When AuCd (P63/mmc) is calculated with r2SCAN meta-GGA, the theoretical VBM–CBM gap is 0.0 eV.

When PbZnSSe (No. 156) (at 1.5 GPa) is calculated with DFT (PBE), the average volume per atom is 28 Å3/atom.

We ran DFT (PBEsol) on HfBaO₂S (No. 123) and found that its density is 7.112 g/cm³, its ⟨d_NN⟩ is 2.358 Å, its a is 4.204 Å, its unit-cell edge length c is 5.018 Å and its avg. NN distance at the Hf site (4 neighbors) is 2.102 Å.

When TiPbO₂Te (No. 107) is calculated with DFT (PBE), the average volume per atom is 18 Å3/atom.

When BiScSr₂O₆ (No. 15) is calculated with DFT (PBEsol), the average volume per atom is 14 Å3/atom.

We ran PET-OMat-S (machine-learned potential) on TlFe₃S₃ (No. 176) and found that its min. optical phonon freq. at Γ (imag. as negative) is 22.45 1/cm.

When Ga₂InScO₆ (No. 164) is calculated with DFT (PBE), the electron effective mass m* is 0.29 m0.

We ran r2SCAN+D4 on CsNS (No. 38) and found that its N(E) within ~0.2 eV of E_F is 0.898 states/eV per atom and its Fermi velocity averaged over the Fermi surface is 3.056 10⁵ m/s.